First-principles data

formula; space group; system; theory; density of states within about 0.2 eV of the Fermi level [states/eV per atom]
Ru2Si; P63/mmc; on the lattice of Ni2Si; r2SCAN; 0.954